Computed values

HfZr2S in P42/n was studied in r2SCAN, where its volume per atom equals 19.1 Å³ per atom.
Within r2SCAN, HfGe₂N₄ in P4₁22, #91 is found to have a volume per atom of 11.1 Å³ per atom.
Within r2SCAN+rVV10, Th2CSe in R-3m is found to have a volume per atom of 22.6 Å³ per atom.
Within HSE06, NaReO₃ in P2₁/m, #11 is found to have a volume per atom of 11.1 Å³ per atom.